When the surface reaction CH3OH(ads) + F(ads) → CH3O(ads) + HF(ads) on Ru(0001) is calculated with harmonic transition-state theory on rev-vdW-DF2 (remark: this method missed its lab check on barriers; a lower minimum lies just before the saddle), the base-10 logarithm of the per-site forward rate constant in s⁻¹ at 200 °C and unit coverages is 11.4, the base-10 logarithm of the per-site forward rate constant in s⁻¹ at 300 °C and unit coverages is 11.7 and the base-10 logarithm of the per-site forward rate constant in s⁻¹ at 400 °C and unit coverages is 11.9. We ran harmonic transition-state theory on r2SCAN+rVV10//rev-vdW-DF2 on the reaction Mo(CH2CHCH2)(Cp)* → Mo(Cp)* + CH2CHCH2* on Mo(110) (remark: the same calculation in rev-vdW-DF2 missed its lab check on barriers) and found that its log10 k_fwd (s⁻¹) at 200 °C is 6.3, its log10 k_fwd (s⁻¹) at 300 °C is 7.5, its log10 k_fwd (s⁻¹) at 400 °C is 8.4 and its common logarithm of the rate constant of the back reaction in s⁻¹ per site, at 300 °C and unit coverages is 5.2. When the surface reaction SiHCl2_ads → SiHCl_ads + Cl_ads on CoSi(100), Co/Si termination is calculated with harmonic transition-state theory on rev-vdW-DF2 (remark: this method missed its lab check on barriers), the log10 k_fwd (s⁻¹) at 200 °C is 10.7, the log10 k_fwd (s⁻¹) at 300 °C is 11.1, the log10 k_fwd (s⁻¹) at 400 °C is 11.3 and the common logarithm of the rate constant of the back reaction in s⁻¹ per site, at 300 °C and unit coverages is 12.0. We ran harmonic transition-state theory on RPBE//rev-vdW-DF2 on the dissociation of SiH2N(C(CH3)(NCH3))(CH3)* into SiHN(C(CH3)(NCH3))(CH3)* and H* on Ir(111) (remark: the saddle is mainly another motion than the bond's breaking) and found that its log10 k_fwd (s⁻¹) at 200 °C is 12.7, its log10 k_fwd (s⁻¹) at 300 °C is 12.7, its log10 k_fwd (s⁻¹) at 400 °C is 12.7 and its common logarithm of the rate constant of the back reaction in s⁻¹ per site, at 300 °C and unit coverages is 2.3. We ran harmonic transition-state theory on rev-vdW-DF2 on the reaction MoNF* → MoN* + F* on Mo/N-terminated β-Mo2N(001) (remark: this method missed its lab check on barriers) and found that its log10 k_fwd (s⁻¹) at 200 °C is 0.2, its log10 k_fwd (s⁻¹) at 300 °C is 2.4, its log10 k_fwd (s⁻¹) at 400 °C is 4.0 and its common logarithm of the rate constant of the back reaction in s⁻¹ per site, at 300 °C and unit coverages is 8.8. When the SiCl* + H* -> HCl* + Si* step on the Rh(211) slab is calculated with harmonic transition-state theory on RPBE//rev-vdW-DF2 (remark: the path may rise further; only an estimate, as no saddle converged; a reactant or product has no intact minimum), the base-10 logarithm of the per-site forward rate constant in s⁻¹ at 200 °C and unit coverages is -17.5, the base-10 logarithm of the per-site forward rate constant in s⁻¹ at 300 °C and unit coverages is -11.9 and the base-10 logarithm of the per-site forward rate constant in s⁻¹ at 400 °C and unit coverages is -8.0. When SiH3Br(ads) → SiH2Br(ads) + H(ads) on Si-terminated tetragonal MoSi2(112) is calculated with harmonic transition-state theory on r2SCAN+rVV10//rev-vdW-DF2 (remark: the same calculation in rev-vdW-DF2 missed its lab check on barriers), the log10 k_fwd (s⁻¹) at 200 °C is 8.0, the log10 k_fwd (s⁻¹) at 300 °C is 8.6, the log10 k_fwd (s⁻¹) at 400 °C is 9.0, the common logarithm of the rate constant of the back reaction in s⁻¹ per site, at 300 °C and unit coverages is -1.7 and the log10 of the reactive sticking probability at 300 °C is -3.5. We ran harmonic transition-state theory on r2SCAN+rVV10//rev-vdW-DF2 on the reaction HCO* → CH* + O* on Al-terminated Al3Ta(110) (remark: the same calculation in rev-vdW-DF2 missed its lab check on barriers) and found that its log10 k_fwd (s⁻¹) at 200 °C is 12.2, its log10 k_fwd (s⁻¹) at 300 °C is 12.4, its log10 k_fwd (s⁻¹) at 400 °C is 12.5 and its common logarithm of the rate constant of the back reaction in s⁻¹ per site, at 300 °C and unit coverages is -3.0. We ran harmonic transition-state theory on RPBE//rev-vdW-DF2 on the reaction Ni(Cp)* → Ni* + (Cp)* on Ni-terminated δ-Ni2Si(100) (axes b < a < c) (remark: the saddle has no imaginary mode on a rigid slab) and found that its log10 k_fwd (s⁻¹) at 200 °C is 7.2, its log10 k_fwd (s⁻¹) at 300 °C is 8.2, its log10 k_fwd (s⁻¹) at 400 °C is 9.0 and its common logarithm of the rate constant of the back reaction in s⁻¹ per site, at 300 °C and unit coverages is 10.4.